DFT results

Mn₇CrO₁₆ (No. 10) by r2SCAN+U → ΔEf -1.77 eV/atom
SrAg₂GaSn (No. 44) by DFT (r2SCAN) → ΔEf -0.35 eV/atom
K7CaGd2B15O30 (R32) by DFT (r2SCAN) → ΔEf -2.72 eV/atom
FeCo₂Zn (No. 123) by DFT (r2SCAN) → ΔEf -0.08 eV/atom
CoS₆F₂ (No. 2) by r2SCAN+rVV10 → ΔEf -0.55 eV/atom
Ti₃CuC (No. 221) by DFT (r2SCAN) → ΔEf -0.43 eV/atom
MgHf₂Rh₄Zn (No. 166) by DFT (r2SCAN) → ΔEf -0.90 eV/atom
C₁₉H₁₇NS (No. 2) by r2SCAN+rVV10 → ΔEf 0.01 eV/atom
Ca₃EuMn₂O₈ (No. 99) by r2SCAN+U → ΔEf -2.82 eV/atom
LiLaEuS₃ (No. 12) by DFT (r2SCAN) → ΔEf -2.20 eV/atom
Ta₃VSe₆ (No. 182) by DFT (r2SCAN) → ΔEf -1.01 eV/atom
Na₄BaPd₃F₁₂ (No. 204) by DFT (r2SCAN) → ΔEf -2.47 eV/atom